Simulation summary

[MS1] Nb2Ta2N5 [Cm] (remark: doubtful: it includes the strain energy of another functional's geometry): E_form = -1.04 eV atom⁻¹
[HSE06 hybrid DFT] Pt4AlGa [Pmc21] (remark: doubtful: it includes the strain energy of another functional's geometry): E_form = -0.80 eV atom⁻¹
[PET-MAD-S 1.6 (machine-learned potential)] Ge3SeS2 [Ima2] (remark: doubtful: it includes the strain energy of another functional's geometry): E_form = -0.14 eV atom⁻¹
[SevenNet-0 (machine-learned potential)] PdIrHf2 [C2/m]: E_form = -0.86 eV atom⁻¹
[r2SCAN meta-GGA] BaS3 [Aea2]: E_form = -1.28 eV atom⁻¹
[DFT (PBEsol)] Heusler InCu2Ho: E_form = -0.29 eV atom⁻¹
[r2SCAN meta-GGA] SnGa2In [P4/nmm] (remark: doubtful: it includes the strain energy of another functional's geometry): E_form = 0.17 eV atom⁻¹
[optB88-vdW] NaK7O4 [Imm2]: E_form = -1.33 eV atom⁻¹
[DFT (PBEsol)] CuAuInAlTe4 [I-4]: E_form = -0.22 eV atom⁻¹
[r2SCAN meta-GGA] InCsBr3 [R-3]: E_form = -1.54 eV atom⁻¹
[HSE06 hybrid DFT] AuBa2Se [Pmmn] (remark: doubtful: it includes the strain energy of another functional's geometry): E_form = -1.38 eV atom⁻¹
[HSE06 hybrid DFT] FeRu2Sn3 [Imma] (remark: doubtful: it includes the strain energy of another functional's geometry): E_form = -0.24 eV atom⁻¹
[mBEEF] PtCaGe [P21/c] (remark: doubtful: it includes the strain energy of another functional's geometry): E_form = -0.97 eV atom⁻¹
[r²SCAN+SOC] TiTa4Mo5 [P4/mmm] (remark: doubtful: it includes the strain energy of another functional's geometry): E_form = -0.16 eV atom⁻¹
[DFT-LDA] GaAlZnSiAs4 [I-4]: E_form = -0.29 eV atom⁻¹
[WC] BaSbAsP [C2] (remark: doubtful: it includes the strain energy of another functional's geometry): E_form = -0.60 eV atom⁻¹
[SOGGA] RhV2C [P63/mmc] (remark: doubtful: it includes the strain energy of another functional's geometry): E_form = -0.53 eV atom⁻¹
[MACE-MPA-0 (machine-learned potential)] Al3Au2RhZrHf2 [Amm2]: E_form = -0.72 eV atom⁻¹
[DFT (PBEsol)] Pb2Pd [I4/mcm]: E_form = -0.22 eV atom⁻¹
[HSE06 hybrid DFT] MgAs2O6 [P-31m]: E_form = -1.70 eV atom⁻¹
[DFT (PBEsol)] MnFe3 [P63/mmc] (remark: doubtful): E_form = -0.07 eV atom⁻¹
[MACE-MPA-0 (machine-learned potential)] PtMnS4 [P2/m] (remark: doubtful: it includes the strain energy of another functional's geometry): E_form = -0.42 eV atom⁻¹
[PET-MAD-S 1.6 (machine-learned potential)] Ir8Cu [I4/mmm]: E_form = 0.06 eV atom⁻¹
[r2SCAN meta-GGA] Ni2BaGe [P63/mmc]: E_form = -0.37 eV atom⁻¹
[PET-MAD-S 1.6 (machine-learned potential)] CdSn3Se4 [P4/mmm]: E_form = -0.47 eV atom⁻¹
[r2SCAN meta-GGA] C40 VGe2 [P6422]: E_form = -0.13 eV atom⁻¹
[DFT-LDA] InNi8 [I4/mmm] (remark: doubtful: it includes the strain energy of another functional's geometry): E_form = 0.04 eV atom⁻¹
[r2SCAN meta-GGA] In2Ag2Au3 [C2/m] (remark: doubtful: it includes the strain energy of another functional's geometry): E_form = -0.11 eV atom⁻¹
[OFR2] Pt2Pd3Mn [C2] (remark: not the ground state; doubtful: it includes the strain energy of another functional's geometry): E_form = -0.22 eV atom⁻¹
[DFT (PBEsol)] Au8Ag3 [C2/m]: E_form = -0.04 eV atom⁻¹
[PET-OMat-S (machine-learned potential)] TaSi3Ge4 [P-43m]: E_form = 0.40 eV atom⁻¹
[DFT (PBEsol)] Pd6TiZr [P63/mmc]: E_form = -0.76 eV atom⁻¹